First-principles data

BH2 on Cl/Rh(111) at an Cl precoverage of 4.0 atoms/nm², 1.01 nm² cell by rev-vdW-DF2 → shortest B–Rh bond length between adsorbate and surface 2.09 Å, shortest H–Rh bond length between adsorbate and surface 1.64 Å, d_max(B-H) within the adsorbate 1.48 Å